r²SCAN predicts that Cu2ZrP2 [P-3m1] (remark: without LO-TO splitting) has a top optical phonon of 351 cm⁻¹.

HSE gives TaNbMn [Imma] (remark: doubtful: it relaxed to a cell whose proportions differ from the given one's by over 8%; without LO-TO splitting) a top optical phonon of 353 cm⁻¹.

PET-OMAD-S (machine-learned potential) gives Na3TaS2Se2 [Fmm2] (remark: without LO-TO splitting) a top optical phonon of 426 cm⁻¹.

GGA-PBEsol gives Cs2RbInI4 [P2/m] (remark: without LO-TO splitting) a top optical phonon of 81 cm⁻¹.

r²SCAN gives Ti2Ni [I4/mmm] ((001) plane strained biaxially by +2.4%) (remark: without LO-TO splitting) a top optical phonon of 325 cm⁻¹.

GGA-PBEsol gives Ag2Ga2STe3 [C2] (at 3 GPa) (remark: without LO-TO splitting) a top optical phonon of 338 cm⁻¹.

r²SCAN gives ThOF2 [Pmmn] (remark: without LO-TO splitting) a top optical phonon of 551 cm⁻¹.

r²SCAN predicts that Y2Ag2Se3S [Cm] (under 4 GPa pressure) (remark: without LO-TO splitting) has a top optical phonon of 295 cm⁻¹.